DFT results

| Compound | System | Method | ⁶⁹Ga quadrupole coupling constant [MHz] | Site spin magnetisation (Voronoi-cell integration) [electrons] |
|---|---|---|---|---|
| wurtzite gallium nitride | Ni$_\text{Ga}$, charge 0, spin 3/2, about C3v symmetry, nucleus: Ga with 4 N at 1.94 to 1.96 Å, 3.17 Å from the atom with the most spin, mean of 3 alike, the higher in isotropic coupling's size of 2 such | r2SCAN on HSE06 geometries | 3.43 | 0.005 |